Simulation summary

With PBE+D3(BJ), we obtain for InSn [#194] a Debye temperature from elastic constants of 120.1 K.